Computed values

With PBEsol+DMFT, we obtain for Mo₂S₈TiV (space group No. 156) a largest long-lived d-shell local moment in the paramagnetic state of 0.495 μB and a largest equal-time local magnetic moment of any d shell of 1.819 μB. Calculations on RhPtNiGa (space group F-43m) with PBEsol+DMFT yield a largest long-lived d-shell local moment in the paramagnetic state of 0.624 μB, a largest equal-time local magnetic moment of any d shell of 1.176 μB and a m*/m_band of 2.178. Calculations on CaGe₂MnO₇ (space group No. 5) with PBEsol+DMFT yield a largest long-lived d-shell local moment in the paramagnetic state of 2.968 μB and a largest equal-time local magnetic moment of any d shell of 3.160 μB. With PBEsol+DMFT, we obtain for CoV(110) (space group No. 221) (6.1 Å thick layer) a largest long-lived d-shell local moment in the paramagnetic state of 0.936 μB, a largest equal-time local magnetic moment of any d shell of 2.212 μB and a m*/m_band of 2.126. Calculations on Ru_Hf in scheelite-type GeHfO₄ (1 in every 4 substituted) with PBEsol+DMFT yield a largest long-lived d-shell local moment in the paramagnetic state of 1.781 μB and a largest equal-time local magnetic moment of any d shell of 2.107 μB. With PBEsol+DMFT, we obtain for a (100) film of Mg3Hf2TiN6 (about 13 Å thick (on the ordered crystal's own axes)) a largest long-lived d-shell local moment in the paramagnetic state of 0.040 μB and a largest equal-time local magnetic moment of any d shell of 1.310 μB. With PBEsol+DMFT, we obtain for a 2D slab of F₁₂NiTa₂ (space group No. 2) (layer count 1) a largest long-lived d-shell local moment in the paramagnetic state of 1.927 μB and a largest equal-time local magnetic moment of any d shell of 1.946 μB. With PBEsol+DMFT, we obtain for C₃NV₂Zr₂ (space group No. 12) a largest long-lived d-shell local moment in the paramagnetic state of 0.163 μB, a largest equal-time local magnetic moment of any d shell of 1.761 μB and a m*/m_band of 1.220. Calculations on neutral V_Al in AlCr (space group No. 129) (32 atoms per supercell) with PBEsol+DMFT yield a largest long-lived d-shell local moment in the paramagnetic state of 0.358 μB and a largest equal-time local magnetic moment of any d shell of 2.021 μB. Calculations on AgF₆NiRb₂(110) (space group No. 225) (8.9 Å thick layer) with PBEsol+DMFT yield a largest long-lived d-shell local moment in the paramagnetic state of 1.824 μB and a largest equal-time local magnetic moment of any d shell of 1.880 μB. With PBEsol+DMFT, we obtain for Hg₅Mn₂(100) (space group No. 127) (4.9 Å thick layer) a largest long-lived d-shell local moment in the paramagnetic state of 3.841 μB and a largest equal-time local magnetic moment of any d shell of 3.889 μB. Calculations on Ir₂MnRu₃ (space group No. 10) with PBEsol+DMFT yield a largest long-lived d-shell local moment in the paramagnetic state of 1.603 μB, a largest equal-time local magnetic moment of any d shell of 2.577 μB and a m*/m_band of 1.958. Calculations on C14 Fe₂Hf(101̄0) (space group No. 194) (4.2 Å thick layer) with PBEsol+DMFT yield a largest long-lived d-shell local moment in the paramagnetic state of 2.043 μB and a largest equal-time local magnetic moment of any d shell of 2.462 μB. Calculations on Si_Sn (site 1 of 3) in MgMn₆Sn₆ (space group No. 191) (dopant: Si, 5.56%) with PBEsol+DMFT yield a largest long-lived d-shell local moment in the paramagnetic state of 2.409 μB and a largest equal-time local magnetic moment of any d shell of 2.878 μB. With PBEsol+DMFT, we obtain for Zn_Co in CoCrMn₂ (space group No. 225) (1 in every 8 substituted) a largest long-lived d-shell local moment in the paramagnetic state of 3.107 μB and a largest equal-time local magnetic moment of any d shell of 3.397 μB. With PBEsol+DMFT, we obtain for Fe substituting for Ni (13-fold site) in Ni8N (space group Fm-3m) (1 in 32) a largest long-lived d-shell local moment in the paramagnetic state of 2.209 μB and a largest equal-time local magnetic moment of any d shell of 2.560 μB. With PBEsol+DMFT, we obtain for IrSiTi (space group No. 187) a largest long-lived d-shell local moment in the paramagnetic state of 0.202 μB, a largest equal-time local magnetic moment of any d shell of 1.608 μB and a m*/m_band of 1.162. With PBEsol+DMFT, we obtain for Nb₂TaW₁₃ (space group No. 38) a largest long-lived d-shell local moment in the paramagnetic state of 0.026 μB, a largest equal-time local magnetic moment of any d shell of 1.701 μB and a m*/m_band of 1.010. With PBEsol+DMFT, we obtain for Mn₂O₇PV (space group No. 8) a largest long-lived d-shell local moment in the paramagnetic state of 4.810 μB and a largest equal-time local magnetic moment of any d shell of 4.830 μB. Calculations on Se_B in B₂Nb (space group No. 164) (1 in every 36 substituted) with PBEsol+DMFT yield a largest long-lived d-shell local moment in the paramagnetic state of 0.102 μB and a largest equal-time local magnetic moment of any d shell of 1.692 μB. With PBEsol+DMFT, we obtain for C₇Mo₃W₄ (space group No. 187) a largest long-lived d-shell local moment in the paramagnetic state of 0.047 μB and a largest equal-time local magnetic moment of any d shell of 1.704 μB. Calculations on Fe₂H₂TiZr (space group No. 12) with PBEsol+DMFT yield a largest long-lived d-shell local moment in the paramagnetic state of 0.446 μB, a largest equal-time local magnetic moment of any d shell of 1.749 μB and a m*/m_band of 1.578. With PBEsol+DMFT, we obtain for GeSc₂SiV₂ (space group No. 99) a largest long-lived d-shell local moment in the paramagnetic state of 0.280 μB and a largest equal-time local magnetic moment of any d shell of 1.883 μB. With PBEsol+DMFT, we obtain for a 2D slab of GeNbTe₄ (space group No. 36) (layer count 1) a largest long-lived d-shell local moment in the paramagnetic state of 0.112 μB, a largest equal-time local magnetic moment of any d shell of 1.724 μB and a m*/m_band of 1.033.